DFT results

Calculations on Cs3(SeO4)F in I4/mcm with r²SCAN yield a volume of 22.4 Å³ per atom. With r²SCAN+rVV10, we obtain for ThIn2Hg2I6 in No. 12 a volume of 43.1 Å³ per atom. Calculations on monoclinic FeCoSi$_{2}$ in #8 with r²SCAN yield a volume of 10.6 Å³ per atom. With r²SCAN+rVV10, we obtain for C16H10F2N2 in P21/c a volume of 9.4 Å³ per atom. Calculations on tetragonal Ca$_{2}$MgPd$_{3}$Ge$_{4}$ in #115 with r²SCAN yield a volume of 19.4 Å³ per atom. With r²SCAN+rVV10, we obtain for orthorhombic C$_{10}$H$_{10}$AgClN$_{4}$O$_{4}$S in #18 a volume of 10.5 Å³ per atom. Calculations on monoclinic Au$_{6}$GaAl$_{2}$ in #15 with r²SCAN yield a volume of 17.5 Å³ per atom. With r²SCAN+rVV10, we obtain for orthorhombic RbTl$_{2}$AuO$_{2}$ in #58 a volume of 23.7 Å³ per atom. With r²SCAN, we obtain for BiVS2 in P-1 a volume of 21.8 Å³ per atom. Calculations on tetragonal ZrNb$_{4}$Ru$_{5}$ in #123 with r²SCAN yield a volume of 16.1 Å³ per atom. Calculations on Hf3Ti2Bi4 in C2/m with r²SCAN yield a volume of 23.2 Å³ per atom. With r²SCAN, we obtain for rhombohedral Li$_{3}$CdF$_{6}$ in #146 a volume of 10.6 Å³ per atom. With r²SCAN+rVV10, we obtain for monoclinic RbGeSbS$_{4}$ in #14 a volume of 27.4 Å³ per atom. With r²SCAN+rVV10, we obtain for monoclinic C$_{8}$H$_{6}$Mn$_{2}$O$_{6}$S$_{3}$ in #11 a volume of 13.8 Å³ per atom. Calculations on TiNi5Zn2 in I4/mmm with r²SCAN yield a volume of 11.5 Å³ per atom. With r²SCAN, we obtain for monoclinic K$_{3}$TiOF$_{5}$ in #8 a volume of 16.5 Å³ per atom.